Simulation summary

| compound | system | theory | remark | residual outward E_trans of escaped HF (est., E_recoil = 1.843 eV) [eV] |
|---|---|---|---|---|
| α-cristobalite SiO₂(101) with 4.9 F per square nanometre, onto which 4.9 HF per square nanometre were added | recoil ejection of HF from the surface, kick along the outward normal to the group HF as a whole, which has no covalent bonds to the surface and whose F lies 1.21 Å below the highest atom, 1.63 nm² cell at 0 K | r2SCAN molecular dynamics | not checked against measurements | 0.81 |